Task: estimate the r²SCAN result for Sn on Ga's site next to a vacancy of Ga in InGaZnO4 in P2/m (with its cations ordered, net spin 1 μB at charge +1 and 2 μB at charge 0, in a metastable form at charge +1) (remark: may be a broken-symmetry spin state; one charge is never the lowest (negative U); the spin is unsure; one charge would lose its carrier to a band; such energies were too low in their lab check).
Answer: vertical emission energy if radiative (electron capture at charge +1) 1.53 eV and vertical photoionization energy (hole release from charge +1) 0.26 eV

Task: estimate the HISS result for Sn at the In position paired with an In vacancy defect in cubic diindium trioxide (first In site 6-coordinate by O, mean 2.18 Å, second In site 6-coordinate by O, mean 2.19 Å, spin-only moments 2 μB (charge +2) and 1 μB (charge +1)) (remark: such values missed their lab check).
Answer: vertical emission energy if radiative (electron capture at charge +2) 1.16 eV

Task: estimate the HISS result for Sn on Hf's site next to interstitial H in monoclinic HfO2 in P21/c (net spin 1 μB at charge 0 and 0 μB at charge -1, in a metastable form at charge 0) (remark: one charge is never the lowest (negative U); it has rearranged away from the named sites; the host also self-traps holes; such values missed their lab check).
Answer: vertical emission energy if radiative (hole capture at charge -1) 1.42 eV and vertical photoionization energy (hole release from charge 0) 5.28 eV

Q: What does HISS give for Ag at the Hf position in ordered Hf₀.₅Zr₀.₅O₂ in Pc (μ_tot(q = 0) = 1 μB, μ_tot(q = -1) = 0 μB) (remark: the host also self-traps holes; such values missed their lab check)?
A: The vertical emission energy if radiative (hole capture at charge -1) is 0.46 eV and the vertical photoionization energy (hole release from charge 0) is 3.04 eV.